hexagonal boron nitride, O–O complex (O_N–O_N), at the measured lattice, charge -1, spin 1/2, about C1 symmetry, nucleus: B with 3 N at 1.44 to 1.48 Å, 3.47 Å from the atom with the most spin
functional: PBEsol on HSE06 geometries
a_iso(¹¹B): 3.40 MHz
dipolar hyperfine coupling T of ¹¹B (A∥ = a_iso + 2T): 2.80 MHz
boron-11 quadrupole coupling constant (QCC): 3.12 MHz
spin density integrated over the atom's Voronoi cell: 0.039 electrons